DFT results

Ba2Sr6MnTi7O24 in Cmm2 / r2SCAN+U (remark: with a line 94% as strong at 50 cm⁻¹) / frequency ω of the phonon with the highest infrared intensity 44 cm⁻¹
monoclinic double perovskite Sr2MnTeO6 / r²SCAN (remark: with a line 95% as strong at 614 cm⁻¹) / frequency ω of the phonon with the highest infrared intensity 375 cm⁻¹
BaSr2Y2Cu2PtO10 in C2/m / r2SCAN+U (remark: with a line 88% as strong at 306 cm⁻¹) / frequency ω of the phonon with the highest infrared intensity 564 cm⁻¹
SrNiF4 in Cmc21 / r2SCAN+U / frequency ω of the phonon with the highest infrared intensity 252 cm⁻¹ / maximum IR mode intensity 219 km/mol per formula unit / total IR intensity per unit volume 15.79 km/mol per Å³ / fraction of the total IR intensity in the strongest line 17 % / maximum phonon frequency ω_max at the Gamma point (no NAC) 508 cm⁻¹
La2MnTiO6 in P21/c / r²SCAN (remark: with a line 86% as strong at 203 cm⁻¹) / frequency ω of the phonon with the highest infrared intensity 348 cm⁻¹
Sm2MgSe4 in Fd-3m / r²SCAN (remark: with a line 86% as strong at 231 cm⁻¹) / frequency ω of the phonon with the highest infrared intensity 121 cm⁻¹
Ag2MnSiSe4 in Pc / r²SCAN / frequency ω of the phonon with the highest infrared intensity 398 cm⁻¹ / maximum IR mode intensity 376 km/mol per formula unit / total IR intensity per unit volume 8.26 km/mol per Å³ / fraction of the total IR intensity in the strongest line 23 % / maximum phonon frequency ω_max at the Gamma point (no NAC) 412 cm⁻¹
Y3VO6 in R-3 / r²SCAN (remark: with a line 95% as strong at 345 cm⁻¹) / frequency ω of the phonon with the highest infrared intensity 429 cm⁻¹